ThCr2Si2-type BaZn2P2, (100) facet, 5.9-Å-thick slab | AM05 | CBM depth below vacuum: 3.44 eV
indium(III) nitride (InN), (10-10)-oriented film, approx. thickness 12 Å, Al instead of the outermost In | DFT-PBEsol | CBM depth below vacuum: 4.77 eV
vacancy-ordered double perovskite cesium hexaiodoplatinate, (111) facet, 19.5-Å-thick slab | DFT-PBE | CBM depth below vacuum: 4.67 eV
B2NP (R3m), (11-20) surface, 8.6 Å film | DFT-PBEsol | CBM depth below vacuum: 4.69 eV
PtS2, neutral S-on-Pt antisite in a sheet, 36-atom cell | HSE06@PBE | CBM depth below vacuum: 4.49 eV
silicon dioxide (SiO2) (#9), (010) facet, 8.8-Å-thick slab | DFT-PBEsol | CBM depth below vacuum: 4.89 eV; vs experiment: SiO2 (amorphous): electron affinity = 0.9 eV (300 K, approximate)
chalcopyrite AGSe (#122), (110) facet, 8.6-Å-thick slab | DFT-PBEsol | CBM depth below vacuum: 4.17 eV
SrSiN2 (#14), (010) facet, 3.6-Å-thick slab | HSE06@PBE | CBM depth below vacuum: 1.47 eV
In5P3Bi2 (I-4m2), (100) surface, 4.4 Å film | DFT-r2SCAN | CBM depth below vacuum: 3.57 eV
Mo2S3Te, sheet | WC | CBM depth below vacuum: 4.01 eV
BeSnAs2 (#160), (11-20) facet, 6.0-Å-thick slab | BLYP+D3(BJ) | CBM depth below vacuum: 4.58 eV
TiWO5 (#31), (100) facet, 7.6-Å-thick slab | DFT-r2SCAN | CBM depth below vacuum: 4.69 eV